DFT results

crystal  case  method  remark  partial charge of the attacked magnesium from Bader analysis [e]  AIM charge on the departing oxygen atom [e]  q_Bader(attacking H of the molecule) [e]  Bader charge q(H) of the transferred atom [e]
MgSiO3 with an amorphous structure  reaction Mg-O + H2 → Mg-H + H-O of one molecule with one Mg-O bond, at one 2.02 Å bond picked for a low product, with the attacked Mg bonded to 5 O, and the leaving O to 1 Si and 2 Mg at angles of 91° and 137° to the bond, in the product  r2SCAN+rVV10  a learned potential made the glass; other bonds change too  1.67  -1.53  -0.75  0.67